a free-standing (100) film of 8 cation layers cut from rock salt (Fm-3m) AlN (2×2 cell, with 3 H2O taken up on each face per 32 Å² cell) was studied in one-shot HSE06 on r²SCAN+rVV10 orbitals and geometries (remark: not checked against measurements), where its energy of the crystal that it was cut from relative to the bulk wurtzite (P63mc) phase equals 314.4 meV per cation.